[HSEsol] Sr2Ag2Ge (C2/c), (010) surface, 11.9 Å film: density of states within about 0.2 eV of the Fermi energy = 0.349 states/eV per atom
[HSEsol] Ti-Ni compound Ti7Ni3 (P6_3mc), (10-10) slab, slab thickness = 13.5 Å: density of states within about 0.2 eV of the Fermi energy = 0.649 states/eV per atom
[r2SCAN+SOC] CaPtP (calcium platinum phosphide) (P2_13), (001) slab, slab thickness = 9.3 Å: density of states within about 0.2 eV of the Fermi energy = 0.344 states/eV per atom
[r2SCAN+rVV10] Ta2MnFe (Fm-3m), (110) surface, 6.4 Å film: density of states within about 0.2 eV of the Fermi energy = 0.851 states/eV per atom, spin polarization around the Fermi energy = -4.22 %, maximum site-projected spin moment = 3.085 μB
[PBEsol] Ca2NiC2 (P-3m1), (010) surface, 4.4 Å film: density of states within about 0.2 eV of the Fermi energy = 0.659 states/eV per atom
[r2SCAN] YCoSb2 (P4/nmm), (101) surface, 7.8 Å film: density of states within about 0.2 eV of the Fermi energy = 0.362 states/eV per atom, spin polarization around the Fermi energy = -8.58 %, maximum site-projected spin moment = 1.368 μB
[HSE06] Ti-In compound Ti8In (I4/mmm), (100) slab, slab thickness = 13.3 Å: density of states within about 0.2 eV of the Fermi energy = 0.819 states/eV per atom
[r2SCAN] Ir-Co-Al compound IrCo2Al4 (R-3m), (0001) slab, slab thickness = 19.4 Å: density of states within about 0.2 eV of the Fermi energy = 0.585 states/eV per atom
[r2SCAN+rVV10] La-Pt-Au-Al compound LaPtAuAl5 (Imm2), (100) slab, slab thickness = 8.3 Å (remark: doubtful): density of states within about 0.2 eV of the Fermi energy = 0.395 states/eV per atom
[vdW-DF2] Zr6N2O (Pnnm), (001) slab, slab thickness = 14.6 Å: density of states within about 0.2 eV of the Fermi energy = 0.705 states/eV per atom
[PBEsol] Au-In-Sn compound Au8InSn2 (C2/m), (100) slab, slab thickness = 7.4 Å: density of states within about 0.2 eV of the Fermi energy = 0.390 states/eV per atom
[r2SCAN+rVV10] LaNiSiN (P4/nmm), (100) slab, slab thickness = 7.6 Å: density of states within about 0.2 eV of the Fermi energy = 0.545 states/eV per atom
[WC] LaZrNbN3 (lanthanum zirconium niobium nitride) (P2_1/m), (010) slab, slab thickness = 9.9 Å: density of states within about 0.2 eV of the Fermi energy = 0.453 states/eV per atom
[SOGGA] VIr8, (110) film, about 11 Å thick ({100} on the underlying cubic axes), with Co for the outermost Ir: density of states within about 0.2 eV of the Fermi energy = 1.282 states/eV per atom, spin polarization around the Fermi energy = -32.11 %, maximum site-projected spin moment = 1.404 μB
[rMS-RPBEl] La3Pt3P2 (lanthanum platinum phosphide), film with its surfaces parallel to the (001) planes, ~8 Å thick, indexed on the ordered crystal's axes: density of states within about 0.2 eV of the Fermi energy = 0.628 states/eV per atom
[PBEsol] Pd-Ag-Cu-In compound Pd2AgCuIn (R3m), (11-20) slab, slab thickness = 4.3 Å: density of states within about 0.2 eV of the Fermi energy = 0.675 states/eV per atom
[HSE06] Sc-Pd compound Sc3Pd2 (P4/mmm), (110) slab, slab thickness = 9.2 Å: density of states within about 0.2 eV of the Fermi energy = 0.653 states/eV per atom
[HSE06] Sc3Zr2Co2, (001) film, about 15 Å thick (on the ordered crystal's own axes), with Y for the outermost Sc: density of states within about 0.2 eV of the Fermi energy = 0.882 states/eV per atom
[PBEsol] Ba-Mg-Au-Zn compound BaMgAu2Zn2 (P-3m1): density of states within about 0.2 eV of the Fermi energy = 0.495 states/eV per atom, shear modulus (VRH average) = 23.93 GPa, Hill Young's modulus E_H = 63.73 GPa, elastic tensor component C11 = 120.8 GPa, elastic tensor component C12 = 58.38 GPa, elastic tensor component C13 = 36.71 GPa
[r2SCAN] Sc4Pt2Ag (R-3m), (10-11) surface, 7.9 Å film: density of states within about 0.2 eV of the Fermi energy = 0.944 states/eV per atom
[HSE06] ZrIrAs (zirconium iridium arsenide) (P-62m), (10-10) slab, slab thickness = 17.0 Å: density of states within about 0.2 eV of the Fermi energy = 0.289 states/eV per atom
[PBEsol] La2PtSe (R-3m), (10-10) surface, 12.0 Å film: density of states within about 0.2 eV of the Fermi energy = 0.756 states/eV per atom
[optB88-vdW] TiHfCN (P4/mmm), (110) slab, slab thickness = 6.6 Å: density of states within about 0.2 eV of the Fermi energy = 0.313 states/eV per atom
[r2SCAN] TiMoTaC3 (titanium molybdenum tantalum carbide) (C2/m), (010) slab, slab thickness = 13.9 Å: density of states within about 0.2 eV of the Fermi energy = 0.477 states/eV per atom